Simulation summary

The band of the wag of CH2 bonded to C and Ru (one mode per cell) at the reacting site after the step Pt(MeCp)Me3 → C9H15Pt* + H* (Pt(MeCp)Me3 dissociates at a C-H bond of the ring's methyl) on Ru(0001) (clean) (1.0 nm² surface cell) was studied in DFT (PBEsol) (remark: not checked against measurements; the product may have lower forms), where its infrared intensity (per cell, field normal to the surface) equals 3.3 km/mol.